{"compound": "Cu6Mg6Ca", "space_group": "No. 71", "method": "r2SCAN", "density of electronic states at εF [per eV per atom]": 0.40}
{"compound": "MgZn5Ga8", "space_group": "I-4", "method": "r2SCAN", "density of electronic states at εF [per eV per atom]": 0.15}
{"compound": "Cu3Ba", "space_group": "No. 194", "method": "r2SCAN", "density of electronic states at εF [per eV per atom]": 0.46}
{"compound": "Mo6BaTe8", "space_group": "No. 148", "method": "r²SCAN+rVV10", "density of electronic states at εF [per eV per atom]": 0.42}
{"compound": "Zn17Ho2", "space_group": "No. 166", "method": "r2SCAN", "density of electronic states at εF [per eV per atom]": 0.21}
{"compound": "ZrPtGa", "space_group": "P-62m", "method": "r2SCAN", "density of electronic states at εF [per eV per atom]": 0.21}
{"compound": "FeTi6S12", "space_group": "C2/m", "method": "r2SCAN", "density of electronic states at εF [per eV per atom]": 0.27}
{"compound": "Y2GaSe", "space_group": "R-3m", "method": "r2SCAN", "density of electronic states at εF [per eV per atom]": 0.35}
{"compound": "V4PdS8", "space_group": "No. 194", "method": "r2SCAN", "density of electronic states at εF [per eV per atom]": 0.47}
{"compound": "PaIrAl5", "space_group": "P4/mmm", "method": "r2SCAN", "density of electronic states at εF [per eV per atom]": 0.65}
{"compound": "RbBaFe2Cl8", "space_group": "C2/m", "method": "r²SCAN+U+rVV10", "density of electronic states at εF [per eV per atom]": 0.72}
{"compound": "Sn4SbTe5", "space_group": "No. 87", "method": "r²SCAN+rVV10", "density of electronic states at εF [per eV per atom]": 0.47}
{"compound": "VTa3C2As2", "space_group": "No. 156", "method": "r2SCAN", "density of electronic states at εF [per eV per atom]": 0.37}
{"compound": "Pd13V3", "space_group": "No. 38", "method": "r2SCAN", "density of electronic states at εF [per eV per atom]": 0.73}
{"compound": "MnMgAsO6", "space_group": "No. 163", "method": "r²SCAN+U", "density of electronic states at εF [per eV per atom]": 0.37}
{"compound": "Ag2ScY3", "space_group": "No. 123", "method": "r2SCAN", "density of electronic states at εF [per eV per atom]": 0.78}